Formula	Space group	System	Functional	Remark	Result
bare C54-phase TiSi$_2$(001)	-	Zr atom (bonded to 4 N, and to Si of the surface) of intact adsorbed Zr(NMe2)4, surface concentration Γ = 0.64 nm⁻²	r²SCAN ΔSCF on r²SCAN+rVV10 geometries	its lab check passed, but had no case like this; the thin slab distorts; the surface is metastable, as it has a lower form; its calibration, in a metal, may not carry over; a bond of the surface opens; less sure for a transition metal in a compound	Zr 3d5/2 core-level binding energy relative to E$_F$ (calibrated against one experimental peak) 180.53 eV
gaseous IrCp(N2)	-	name: (cyclopentadienyl)(dinitrogen)iridium	binary-encounter-Bethe (BEB) theory on G0W0 levels//ωB97X-D3(BJ)	not checked against measurements	total electron-impact ionization cross section at the peak 23.3 Å²; electron energy E$_{max}$ at peak ionization cross section 72 eV
amorphous form of AlOF	-	ligand transfer F* + Ga(CH3)3 → CH3* + GaF(CH3)2, which hands CH3 to a top Al atom (originally bonded to 4 F and 2 O), A = 1.39 nm² per surface cell	r²SCAN+rVV10	not checked against measurements; one site of one small amorphous model; the starting site has a lower form	most strongly bound state energy found, relative to the isolated reactants -1.62 eV
vapor-phase ligand metathesis of Sn(CH$_3$)$_4$ with SiH$_2$Cl$_2$ giving Sn(CH$_3$)$_3$Cl and SiH$_2$ClCH$_3$	-	-	r²SCAN-D4//ωB97X-D3(BJ)	not checked against measurements	reaction enthalpy ΔH$_r$ (298 K) -45.9 kJ mol⁻¹
low quartz (SiO$_2$)	-	sulfur–germanium defect pair (S$_\text{O}$–Ge$_\text{Si}$), minimum-energy configuration at every charge state	DD-r²SCAN	not checked against measurements	V$_{rel}$ (q = 0) 25.1 Å3; formation energy sensitivity to equibiaxial tensile strain in the (001) plane for the defect with charge 0, ∂E$_{form}$/∂ε -106 meV/%; minimum ∂E$_{form}$/∂ε over orientations, uniaxial tension along [100] with lateral relaxation, charge state 0 -74 meV/%; strain sensitivity of the defect formation energy under [100] uniaxial tensile stress, signed maximum over orientations (q = 0) -28 meV/%
amorphous InZnO_x (In/Zn = 1/5)	-	Zn atom (bonded to 4 O; 3.74 Å from the defect) at interstitial H (charge +1; as a hydroxyl; nearest metals Zn at 2.3 Å, Zn at 2.4 Å, Zn at 2.5 Å, Zn at 2.6 Å and Zn at 3.1 Å)	r2SCAN	such values missed their lab check; a learned potential made the glass	⁶⁷Zn quadrupole coupling constant (C_Q) 15.5 MHz; EFG asymmetry parameter η 0.64
bare Al(111)	-	band of the symmetric C-H stretch of CH3 bonded to C (2 modes per cell) at the reacting site after the step Ru(dmbd)(CO)3 → Ru(dmbd)(CO)2* + CO* (dmbd = 2,3-dimethylbutadiene), 1.1 nm² cell	rev-vdW-DF2	the product may have lower forms	average length of the stretching bonds 1.105 angstrom
interstitial hydrogen just below the rhodium (100) surface	-	least tightly bound of 9 adsorbed H per cell (15.5 per nm²), incorporated at its most favorable site up to 2.15 Å into the slab, with the others kept on the surface	rev-vdW-DF2	-	maximum host-atom displacement induced by all H atoms in the cell 0.12 angstrom; host deformation energy E$_{def}$ (per cell, all H atoms combined) 0.18 eV
Ti$_2$CN	I4$_1$/amd	vacancy-mediated migration of potassium, atomically ordered alloy, impurity substituting for titanium and paired with a vacant titanium site	RPBE on r²SCAN geometries	the same calculation in r2SCAN missed its lab check; diffusion in real samples may be far faster	diffusion activation energy at the equilibrium vacancy concentration, bulk Ti reference 8.94 eV
organosilicate glass (SiCOH) with one methyl group to each Si (modelled as Si22C22O33H66)	-	one Cl2 molecule, at one cell's bottleneck, centred 1.33 Å from the nearest atom of the undisturbed glass, closest contact Cl to H 2.53 Å	r²SCAN+rVV10	not checked against measurements; the glass is a bond-switching model; for the intact gas, which may also react with the glass; a lower path may be missing	activation energy for permeation, from the gas phase to the top of the easiest path through the glass 0.47 eV; activation energy for diffusion, from the most stable site to the top of the easiest path through the glass 0.91 eV; ZPE-corrected minus uncorrected permeation barrier 0.03 eV
(2×1)-reconstructed Si$_{0.5}$Ge$_{0.5}$(100) surface with each dimer atom terminated by one chlorine atom	-	etch step (*Si)2SiCl2 → the surface without it + SiCl2(g) (SiCl2 leaving; once the site has reacted with 1 HCl), at the Si that starts bonded to Cl at 2.06, Cl at 2.07, Si at 2.36 and Si at 2.38 Å, whose 2.36 Å bond breaks, whose 2.38 Å bond breaks, 1.22 nm² cell	transition-state theory on rev-vdW-DF2//r²SCAN+rVV10	r2SCAN+rVV10 missed its lab check on barriers; a lower path may exist; includes the strain of a crowded layer; one random arrangement of the alloy; other bonds change too; the products lie above the transition state	base-10 logarithm of the rate constant k (s⁻¹) for crossing the activation barrier at 25 °C -17.6; base-10 logarithm of the rate constant k (s⁻¹) for crossing the activation barrier at 250 °C -4.1; base-10 logarithm of the rate constant k (s⁻¹) for crossing the activation barrier at 600 °C 3.0
amorphous GaZnO_x (Ga/Zn = 1/1)	-	O atom (bonded to 2 Ga and 2 Zn at 1.88 to 2.16 Å), sample 3, generated by quenching, no defect introduced	HSE06 on r²SCAN geometries	such values missed their lab check; a learned potential made the glass	¹⁷O C_Q 2.12 MHz
the reaction H2O2* → 2 OH* on Ir(111) precovered with 2.9 PF3 per nm²	-	1.03 nm² cell	RPBE//rev-vdW-DF2	any barrier to entering the layer is left out	apparent activation energy relative to the gas-phase reactant 0.04 eV
Langmuir–Hinshelwood step Zr(CH$_3$)$_2$* + H* → Zr(CH$_3$)* + CH$_4$* on Si-terminated ZrSi$_2$(021) (axes c < a < b)	-	-	rev-vdW-DF2	this method missed its lab check; the saddle is only one stage's, and another may be higher; DFT didn't follow the whole path	reaction barrier referenced to the separately adsorbed reactants 1.11 eV
polar Pca2_1 HfO$_2$(111) slab between the (0001) faces of two ruthenium electrodes shorted together	-	6 cation planes thick, hcp Ru strained to fit the film, abrupt single-domain model, polarization counted from cubic fluorite, with 1 O added for each outermost cation at its top interface, polarized away from the top interface	r²SCAN+rVV10	not checked against measurements	film-center-to-bulk ratio of out-of-plane polarization 75 %
elementary step HCOOH* → HCO* + OH* over Mo(110) in the presence of 2.9 preadsorbed (CH$_3$)$_3$CN species per nm²	-	lateral cell area: 1.75 nm²	optB88-vdW//rev-vdW-DF2	the same calculation in rev-vdW-DF2 missed its lab check on clean surfaces' barriers	activation barrier relative to the adsorbed reactant 0.28 eV; reverse activation energy relative to the separately adsorbed products 1.79 eV
VN	P$\bar{6}$m2	manganese at the vanadium position (Mn$_\text{V}$), chemical potentials bounded by the elemental phases or spontaneous vacancy formation, competing compounds not considered	RPBE on r²SCAN geometries	not checked against measurements	solution energy of Mn under V-rich conditions, relative to bulk Mn 1.97 eV; solution energy of Mn under N-rich conditions, relative to bulk Mn 0.02 eV
amorphous multicomponent oxide with In, Ga and Zn cations in a mole ratio of 1:1:4	-	O atom (neighbours Ga at 1.85 Å (which has 4 O), Zn at 1.97 Å (3 O), In at 2.10 Å (5 O); 2.73 Å from the defect) at an O vacancy holding one H (charge +1; as H on metal; the missing O was bonded to 1 In and 2 Zn; nearest metals Zn at 1.7 Å, Zn at 1.7 Å, Zn at 2.8 Å, In at 3.0 Å and In at 3.3 Å)	r²SCAN ΔSCF	not checked against measurements; a learned potential made the glass; includes a lasting rearrangement of the glass; without the cell's charged background, about 0.2 eV higher per unit of positive charge	O 1s core-level shift (CLS) from the mean O binding energy in the pristine film -0.46 eV
one Cd atom on free-standing graphene with a divacancy rebuilt as three pentagons and three heptagons	-	-	rev-vdW-DF2 on r²SCAN+rVV10 geometries	not checked against measurements	energy barrier for passing through the monolayer from the landing site 7.27 eV
amorphous GaZnO_x (Ga/Zn = 1/2)	-	Zn atom (bonded to 4 O at 1.93 to 2.02 Å), sample 3, generated by quenching, no defect introduced	HSE06 on r²SCAN geometries	such values missed their lab check; a learned potential made the glass	⁶⁷Zn quadrupole coupling constant (C_Q) 25.1 MHz
GaN	-	lithium–iron defect pair (Li$_\text{Ga}$–Fe$_\text{Ga}$), minimum-energy configuration at every charge state	r2SCAN	not checked against measurements	min eig(P$_{ij}$), elastic dipole tensor, q = -2, E$_F$ − E$_{VBM}$ = 0 (positive for expansion) 1.1 eV; intermediate principal double-force moment of the defect (elastic dipole, positive = expansive), charge -2, Fermi level at the top of the valence band 1.6 eV; P$_1$ in the -2 charge state for E$_F$ = E$_v$ (elastic dipole principal values ordered P$_1$ ≥ P$_2$ ≥ P$_3$, positive for dilatation of the crystal) 5.2 eV
Ge	-	hydrogen–silicon defect pair (H$_\text{i}$–Si$_\text{Ge}$), at the measured lattice, charge 0, spin 1/2, about C3v symmetry, nucleus: Ge with 1 H at 1.74 Å and 3 Ge at 2.41 to 2.42 Å, with the most spin	PBEsol on HSE06 geometries	this charge is never the stable one; probably depends on the cell's size	Voronoi spin population of the atom 0.065 electrons
(11$\bar{2}$0) facet of α-AlF$_3$	-	ligand transfer F* + B(CH3)3 → CH3* + BF(CH3)2, which hands CH3 to a top Al atom (originally bonded to 5 F), A = 1.39 nm² per surface cell	rev-vdW-DF2//r²SCAN+rVV10	r2SCAN+rVV10 missed its lab check on barriers; a more strongly bound state lies off this path	effective barrier including desorption, defined as the largest rise from any state to a later state 0.69 eV
layered hexagonal AlN with Zr donors on 6.25% of the cation sublattice and compensating metal-site vacancies on 2.08% of it, flat layers imposed	-	epitaxially strained to the (0001) plane of the wurtzite phase at +1% biaxial strain, single Al$_{44}$Zr$_3$N$_{48}$ SQS	r²SCAN+rVV10	-	ECN of Al 3.8; mean bond length around Al 1.861 angstrom; ECN of Zr 4.4; mean bond length around Zr 2.040 angstrom; ECN of N 3.7; mean bond length around N 1.869 angstrom